GGA-PBEsol run on CoCuSn2 (P-6m2), (11-20) surface, 10.0 Å film finished: work function = 4.60 eV
HSEsol run on (100)-oriented Au3In4Sn2 surface (I-4m2, #119), 9.3 Å thick layer finished: work function = 4.43 eV
rev-vdW-DF2 run on TiMnCoGe (F-43m), (110) surface, 4.1 Å film (remark: doubtful) finished: work function = 4.45 eV
r2SCAN+SOC run on (001)-oriented Ti5Ru6Al surface (Immm, #71), 12.9 Å thick layer finished: work function = 4.58 eV